{"formula": "loss of O⁻ from CoO(OH)2 on gas-phase electron attachment to leave neutral Co(OH)2", "xc": "ωB97M-V//ωB97X-D3(BJ)", "remark": "not checked against measurements; unsure, as CCSD(T) disagrees", "thermochemical onset at 0 K [eV]": 0.45}
{"formula": "gas-phase dissociative ionization e⁻ + SiF2(OSiMe3) → SiF2 + OSiMe3⁺ (rearranged) + 2 e⁻", "xc": "B2GP-PLYP-D3(BJ)//ωB97X-D3(BJ)", "remark": "not checked against measurements", "thermochemical onset at 0 K [eV]": 9.73}